SiSn in R3m by GGA-PBEsol (remark: without LO-TO splitting) => highest-frequency Γ mode without LO–TO splitting 442 cm^-1
LuAl3 in P63/mmc by GGA-PBEsol => density of electronic states g(E) within roughly 0.2 eV on either side of the Fermi level 0.417 states/eV per atom
disodium oxide in Pn-3m, No. 224 by WC => lowest ω_opt(Γ) (< 0 if imaginary) -28.49 cm^-1
ordered Hg0.5Zn0.5S in R3m, No. 160 by DFT-LDA => calculated band gap E_g 0.29 eV